Calculated properties

r²SCAN gives the W–La complex (WHf–LaZr) in ordered Hf<sub>0.5</sub>Zr<sub>0.5</sub>O<sub>2</sub> (Pc) (polar orthorhombic, layer-by-layer Hf/Zr ordering on (001), defect charge +1) (remark: such values missed their lab check, which had only other elements) a Zr 3d initial-state CLS (binding-energy scale, perfect-crystal reference) of one atom at a distance of 3.1 Å from the defect centre of 0.23 eV.